formula  space group  functional  result
FeZn2Al  I4/mmm  r²SCAN  principal EFG component Vzz at the Al site 2.54 ×10²¹ V/m²; EFG asymmetry parameter η at the Al site 0.00; magnitude of CQ(Al) 9.01 MHz; max. NQR freq. (Al) 2.70 MHz
Cu5AuGa2  I4/mmm  r²SCAN  principal EFG component Vzz at the Ga site -0.84 ×10²¹ V/m²; EFG asymmetry parameter η at the Ga site 0.39; magnitude of CQ(Ga) 3.46 MHz; max. NQR freq. (Ga) 1.77 MHz
ZnFe2Cl8  C2/m  r2SCAN+U+rVV10  principal EFG component Vzz at the Zn site 2.20 ×10²¹ V/m²; EFG asymmetry parameter η at the Zn site 0.10; magnitude of CQ(Zn) 6.48 MHz; max. NQR freq. (Zn) 1.94 MHz; principal EFG component Vzz at the Fe site -4.93 ×10²¹ V/m²; EFG asymmetry parameter η at the Fe site 0.81
W2Ru5AlB2  P4/mbm  r²SCAN  principal EFG component Vzz at the W site -19.9 ×10²¹ V/m²; EFG asymmetry parameter η at the W site 0.80; principal EFG component Vzz at the Al site 0.24 ×10²¹ V/m²; EFG asymmetry parameter η at the Al site 0.00; magnitude of CQ(Al) 0.850 MHz; max. NQR freq. (Al) 0.255 MHz